Computed values

HSE06 run on 4H-silicon carbide, K dopant on a C site (KC), lattice site of multiplicity 2 and Wyckoff letter b, bonded to 4 Si, bond lengths averaging 1.88 Å (remark: a lower state may be missing) finished: luminescence band width at 300 K for capture of an electron by the defect with charge +2 = 0.33 eV